DFT results

formula	case	theory	remark	result
gaseous SbH2I	name: dihydridoiodoantimony	r2SCAN-D4//ωB97X-D3(BJ)	not checked against measurements; probably a little low, as the bonds to iodine come out too short	vertical electron affinity EA_v 0.45 eV; anion VDE 2.02 eV
gaseous GeMe2I	name: iododimethylgermanium	PBE0-D3(BJ)//ωB97X-D3(BJ)	not checked against measurements; probably a little low, as the bonds to iodine come out too short	vertical electron affinity EA_v 1.27 eV; anion VDE 2.64 eV
gaseous RuBr4	name: ruthenium tetrabromide	CCSD(T)//ωB97X-D3(BJ)	not checked against measurements; spin-contaminated	vertical electron affinity EA_v 2.96 eV
gaseous AlH	name: aluminium monohydride	CCSD(T)//ωB97X-D3(BJ)	not checked against measurements	vertical electron affinity EA_v 0.19 eV
gaseous TeI4	name: tellurium tetraiodide	PBE0-D3(BJ)//ωB97X-D3(BJ)	not checked against measurements; probably a little low, as the bonds to iodine come out too short	vertical electron affinity EA_v 2.47 eV; anion VDE 3.93 eV
gaseous Ni(C2H4)	name: (ethylene)nickel	ωB97M-V//ωB97X-D3(BJ)	not checked against measurements	vertical electron affinity EA_v 0.09 eV
gaseous Si2H3	name: disilenyl radical	CCSD(T)//ωB97X-D3(BJ)	not checked against measurements	vertical electron affinity EA_v 2.24 eV; anion VDE 2.36 eV
gaseous MoO2ClI	name: chloroiododioxomolybdenum	r2SCAN-D4//ωB97X-D3(BJ)	not checked against measurements; probably a little low, as the bonds to iodine come out too short	vertical electron affinity EA_v 1.89 eV; anion VDE 2.81 eV